A sheet of Bi2SeTe2 (two layers, parallel, Te over Bi) was studied in PBE+D3, where its ionization potential equals 5.12 eV.